Calculated properties

crystal	case	method	remark	energy relative to Ab Ba stacking [meV per unit cell]	interlayer distance between facing atomic planes [Å]
an antiparallel bilayer of BN with its upper layer shifted 7/12 of the cell's long diagonal from Ab Ac stacking	sites lettered from the bottom, anions in capitals, Ab Ba is at 1/3	r2SCAN+rVV10	not checked against measurements	5.20	3.344